{"compound": "hexagonal ZnO", "space_group": "P6_3mc, no. 186", "system": "wurtzite, equibiaxial tensile strain in the (10-10) plane, out-of-plane stress relaxed", "method": "DFT-r2SCAN", "remark": "past the first instability in r2SCAN", "minimum phonon frequency over q-points commensurate with a small supercell at a biaxial strain of 14% (excluding acoustic modes at Γ, imaginary given as negative) [THz]": 1.84}
{"compound": "tetragonal IrO2", "space_group": "P4_2/mnm, no. 136", "system": "rutile-type, pulled along [001] with all other stress components at zero", "method": "DFT-r2SCAN", "remark": "run without spin, though a magnetic state lies lower at the highest stress; past the first instability in r2SCAN", "min. phonon freq. (15% tensile strain, small-supercell q-points, excl. Γ acoustic modes, imaginary if < 0) [THz]": -1.85}